Computed values

DFT (PBEsol) predicts that ilmenite CdO<sub>3</sub>Sn (+1% (10-10) biaxial strain) has an energy difference ΔE with respect to the unstrained lattice of 1.435 meV/atom and a ⟨σ<sub>∥</sub>⟩ (tension positive) of 1.968 GPa.
r2SCAN meta-GGA gives AlB3P4 [P-6m2] a directional harmonic mean hole mass ⟨1/m<sub>h</sub>*⟩⁻¹ of 0.560 m0.
MS2 gives a sheet of ZrSeTe (-2% biaxial strain in its plane) (remark: doubtful) a WF of 5.04 eV.
DFT (PBEsol) gives ZrTiSiGe [Pm] a DOS within ~0.2 eV of E<sub>F</sub> of 0.279 states/eV per atom.